At the r2SCAN molecular dynamics level, the recoil ejection of AlCl from the surface of (100) surface of aluminum, initially bare, with 12.6 chlorine atoms added per square nanometer (kick along the outward normal to the group fragment of 1 Al and 1 Cl as a whole with ligands that it shared with its neighbours, which has 4 Al-Al and 1 Cl-Al bonds to the surface and whose Al lies 3.74 Å below the highest atom, 1.27 nm² cell at 0 K, one trajectory after a recoil of 5.922 eV) shows a magnetic moment within the fragment of 1 Al and 1 Cl's atomic spheres (at 113.7 fs) of 0.00 μB, a magnetic moment within the fragment of 1 Al and 1 Cl's atomic spheres (at 135.8 fs) of 0.00 μB, a magnetic moment within the fragment of 1 Al and 1 Cl's atomic spheres (at 161.96 fs) of 0.00 μB, a magnetic moment within the fragment of 1 Al and 1 Cl's atomic spheres (at 200.39 fs) of 0.00 μB and a magnetic moment within the fragment of 1 Al and 1 Cl's atomic spheres (at 247.09 fs) of 0.00 μB.

According to r2SCAN molecular dynamics, the recoil ejection of AlCl from the surface of reconstructed OH-terminated amorphous Al2O3 after addition of HCl at 0.9 per nm² (kick along the outward normal to the group fragment of 1 Al and 1 Cl as a whole, which has 4 Al-O bonds to the surface and whose Al lies 2.50 Å below the highest atom, 1.11 nm² cell at 0 K, one trajectory after a recoil of 20.39 eV) (remark: a learned potential made the glass) has a magnetic moment within the fragment of 1 Al and 1 Cl's atomic spheres (at 6.83 fs) of 0.00 μB, a magnetic moment within the fragment of 1 Al and 1 Cl's atomic spheres (at 13.87 fs) of 0.00 μB, a magnetic moment within the fragment of 1 Al and 1 Cl's atomic spheres (at 21.32 fs) of 0.00 μB, a magnetic moment within the fragment of 1 Al and 1 Cl's atomic spheres (at 30.93 fs) of 0.00 μB, a magnetic moment within the fragment of 1 Al and 1 Cl's atomic spheres (at 41.42 fs) of 0.51 μB and a magnetic moment within the fragment of 1 Al and 1 Cl's atomic spheres (at 53.42 fs) of 0.48 μB.